Computed values

clean C54-TiSi$_2$(001), C atom (bonded to 2 F and 2 C; one of 4 alike) of intact adsorbed octafluorocyclobutane, adsorbed at an areal density of 0.64/nm² | r²SCAN+rVV10 (remark: the thin slab distorts; the surface is metastable, as it has a lower form; at best metastable, as a reacted form is lower) | shortest bond length C-F 1.33 Å | longest bond length C-F 1.34 Å | bond length C-C 1.57 Å | height above the adsorbate-free surface's top heavy atom 3.9 Å
amorphous In2O3, O atom (bonded to 3 In; to 4 In without the defect; 1.90 Å from the defect) at an O vacancy (charge +2; the missing O was bonded to 4 In; nearest metals In at 2.3 Å, In at 2.5 Å, In at 2.5 Å, In at 2.7 Å and In at 3.7 Å) | r²SCAN (remark: not checked against measurements; a learned potential made the glass; without the cell's charged background, about 0.2 eV higher per unit of positive charge; with the core hole its sign may differ) | initial-state O 1s binding-energy shift (relative to its element's mean in the defect-free film) 0.06 eV | initial-state O 1s binding-energy shift (relative to the same atom without the defect) -0.10 eV
4H-silicon carbide, F$_\text{C}$–Ga$_\text{Si}$ complex, 4H polytype, charge +1, spin 1/2, on the hexagonal site of Si and the quasi-cubic site of C, about C1 symmetry, nucleus: Si with 4 C at 1.84 to 1.90 Å, 3.14 Å from the atom with the most spin | HSE06 (remark: this charge is never the stable one; the isotropic part lacks core polarization) | isotropic ²⁹Si hyperfine coupling a -80.5 MHz | axial ²⁹Si hyperfine coupling b (A∥ = a + 2b) -1.24 MHz
NbAl3 (I4/mmm), D022 structure, in shear on (010) along [100], other stresses relaxed | RPBE (remark: not checked against measurements) | engineering shear strain at the peak stress 25.8 %